Al1 As1 Ga4 Sb4 (space group R3m) was studied in OFR2 (remark: doubtful: it includes the strain energy of another functional's geometry), where its energy of formation equals -0.21 eV per atom.
strontium titanium aluminum oxide (Sr2TiAlO6) (space group Fm-3m) was studied in DFT-LDA, where its energy of formation equals -3.32 eV per atom.
Cd4 O1 S3 (space group P-43m) was studied in r2SCAN meta-GGA, where its energy of formation equals -0.85 eV per atom.
Within PET-OMat-S (machine-learned potential), S1 Sn1 Te1 (space group F-43m) is found to have an energy of formation of -0.25 eV per atom.
Within PET-OMat-S+D3(BJ) (machine-learned potential), lithium magnesium hydride (Li2MgH4) (space group I4/mmm) is found to have an energy of formation of -0.24 eV per atom.
HfTaSi (space group P4/nmm) was studied in HSE06 hybrid DFT, where its energy of formation equals -0.74 eV per atom.
intermetallic YZnGa (space group P63mc) was studied in r2SCAN meta-GGA, where its energy of formation equals -0.69 eV per atom.
Within r2SCAN meta-GGA, mercury cadmium zinc selenide (HgCdZn2Se4) (space group Pmm2) is found to have an energy of formation of -0.66 eV per atom.
BeCuP (space group R-3m) was studied in DFT (PBEsol), where its energy of formation equals -0.19 eV per atom.
Within DFT-LDA, Sn4ZrS5Se5 (space group P3m1) (remark: doubtful: it includes the strain energy of another functional's geometry) is found to have an energy of formation of -0.64 eV per atom.
Measurements on Ca2SiO4 (β (larnite), P21/c) find a formation enthalpy of -2255 kJ/mol (298.15 K). Within MS0, Ca2SiO4 (C2S) (space group Fddd) is found to have an energy of formation of -3.23 eV per atom.
Hf2ZrCN2 (space group I4/mmm) was studied in PET-OMAD-S (machine-learned potential), where its energy of formation equals -1.67 eV per atom.
Within DFT (PBEsol), zirconium titanium cobalt germanide (ZrTi2Co6Ge3) (space group Immm) is found to have an energy of formation of -0.52 eV per atom.
Within r2SCAN+D4, Cl2 H5 N1 (space group Imm2) (remark: doubtful: it includes the strain energy of another functional's geometry) is found to have an energy of formation of -0.67 eV per atom.
Within DFT (PBEsol), Ti4PSb3 (space group Cmmm) is found to have an energy of formation of -0.62 eV per atom.
intermetallic Pt2AgGa2 (space group P-3m1) was studied in r2SCAN meta-GGA, where its energy of formation equals -0.43 eV per atom.
Within BLYP, hafnium platinum oxide (HfPt2O6) (space group P-31m) is found to have an energy of formation of -1.65 eV per atom.
Within r2SCAN meta-GGA, Ag2 S3 Sn1 Te1 Zn1 (space group Cm) is found to have an energy of formation of -0.42 eV per atom.
Within MS1, Ti2SSe3 (space group P-1) (remark: doubtful: it includes the strain energy of another functional's geometry) is found to have an energy of formation of -1.23 eV per atom.
titanium niobium aluminum carbide (TiNb2AlC2) (space group P63/mmc) was studied in rev-vdW-DF2 (remark: doubtful: it includes the strain energy of another functional's geometry), where its energy of formation equals -0.73 eV per atom.
LaPdGa2Si (space group I4mm) was studied in optB88-vdW, where its energy of formation equals -0.70 eV per atom.
Within MACE-MPA-0+D3(BJ) (machine-learned potential), Ba1 Br2 O4 (space group Ccce) is found to have an energy of formation of -1.12 eV per atom.
Within HSE06 hybrid DFT, Al1 Ba2 Ga1 Sn2 Zn4 (space group Amm2) is found to have an energy of formation of -0.39 eV per atom.
Within SOGGA, C2 N1 V1 W2 (space group Amm2) is found to have an energy of formation of -0.52 eV per atom.
O4 P4 Se3 (space group Amm2) was studied in r2SCAN meta-GGA, where its energy of formation equals -0.58 eV per atom.
Within DFT (PBEsol), intermetallic Sc4HfTiIn6 (space group I4/mmm) is found to have an energy of formation of -0.40 eV per atom.
Bi1 S1 Sb3 Te5 (space group R3m) was studied in DFT-LDA, where its energy of formation equals -0.16 eV per atom.
ordered ZnS0.6Se0.4 (space group R-3m) was studied in WC, where its energy of formation equals -0.62 eV per atom.
copper zinc chloride (Cu2ZnCl4) (space group P-42m) was studied in DFT (PBEsol), where its energy of formation equals -0.75 eV per atom.
Hg1 S2 Te2 Zn3 (space group P3m1) was studied in MACE-MPA-0 (machine-learned potential), where its energy of formation equals -0.44 eV per atom.
Ba4Sr2Se3Te3 (space group P-1) was studied in DFT (PBEsol), where its energy of formation equals -1.90 eV per atom.
Within RPA@r2SCAN, intermetallic NbAu2 (space group I4/mmm) is found to have an energy of formation of -0.12 eV per atom.